{"formula": "adsorption system BH₂OC(CF₃)(CHC(CF₃)(O)) on iridium (111)", "xc": "rev-vdW-DF2", "remark": "a bond is so stretched that an adsorbate may be little more than its pieces; some starts fell apart, so it may be short-lived", "longest O-C bond length within the adsorbate [Å]": 1.49, "longest C-C bond length within the adsorbate [Å]": 1.54, "longest C-F bond length within the adsorbate [Å]": 1.36}